Calculated properties

At the ωB97M-V//ωB97X-D3(BJ) level, the gas-phase ion-pair process e⁻ + SbBr$_2$(NH$_2$) → SbBr$_2$⁺ + NH$_2$⁻ + e⁻ (remark: not checked against measurements) shows a thermodynamic energy threshold E$_{thr}$ at 0 K of 10.25 eV. According to PBE0-D3(BJ)//ωB97X-D3(BJ), the gas-phase ion-pair formation e⁻ + PdCp(NH2) → PdCp⁺ + NH2⁻ + e⁻ (remark: not checked against measurements) has a thermodynamic energy threshold E$_{thr}$ at 0 K of 8.52 eV. At the PBE0-D3(BJ)//ωB97X-D3(BJ) level, the gas-phase ion-pair formation e⁻ + MoOCl(NMe2) → MoCl(NMe2)⁺ + O⁻ + e⁻ (remark: not checked against measurements; a ground state's spin is unsure) shows a thermodynamic energy threshold E$_{thr}$ at 0 K of 11.80 eV. According to ωB97M-V//ωB97X-D3(BJ), the reaction SnFBr$_3$(g) + e⁻ → SnBr$_3$⁺(g) + F⁻(g) + e⁻ (remark: not checked against measurements) has a thermodynamic energy threshold E$_{thr}$ at 0 K of 9.46 eV. According to PBE0-D3(BJ)//ωB97X-D3(BJ), the electron-attachment-induced fragmentation of vapor-phase PH(SiH$_3$) into P(SiH$_3$)⁻ and neutral H (remark: not checked against measurements) has a thermodynamic energy threshold E$_{thr}$ at 0 K of 1.57 eV. According to PBE0-D3(BJ)//ωB97X-D3(BJ), the gas-phase ion-pair formation e⁻ + RuCpEt(CO) → RuEt(CO)⁺ (rearranged) + Cp⁻ + e⁻ (remark: not checked against measurements; a ground state's spin is unsure) has a thermodynamic energy threshold E$_{thr}$ at 0 K of 9.31 eV. At the PBE0-D3(BJ)//ωB97X-D3(BJ) level, the fragmentation of gaseous Pt(OAc) into Pt⁻ and OAc upon electron attachment (remark: not checked against measurements) shows a thermodynamic energy threshold E$_{thr}$ at 0 K of 0.94 eV. According to CCSD(T)//ωB97X-D3(BJ), the OH⁻ + HfO fragmentation channel in DEA to gaseous HfO(OH) (remark: not checked against measurements) has a thermodynamic energy threshold E$_{thr}$ at 0 K of 2.81 eV. At the ωB97M-V//ωB97X-D3(BJ) level, the gas-phase dissociative ionization e⁻ + HfHF → HfF⁺ + H + 2 e⁻ (remark: not checked against measurements; spin-contaminated) shows a thermodynamic energy threshold E$_{thr}$ at 0 K of 9.79 eV. At the r2SCAN-D4//ωB97X-D3(BJ) level, the gas-phase ion-pair formation e⁻ + HfCl4(OMe2) → HfCl3(OMe2)⁺ + Cl⁻ + e⁻ (remark: not checked against measurements) shows a thermodynamic energy threshold E$_{thr}$ at 0 K of 7.11 eV. At the CCSD(T)//ωB97X-D3(BJ) level, the gas-phase dissociative electron attachment e⁻ + SiHMe → SiH + CH3⁻ (remark: not checked against measurements) shows a thermodynamic energy threshold E$_{thr}$ at 0 K of 3.05 eV. According to PBE0-D3(BJ)//ωB97X-D3(BJ), Cl⁻ production by DEA to gas-phase Si$_2$HCl$_5$ with SiCl$_3$SiHCl as the neutral fragment (parent molecule: pentachlorodisilane) (remark: not checked against measurements) has a thermodynamic energy threshold E$_{thr}$ at 0 K of 0.97 eV.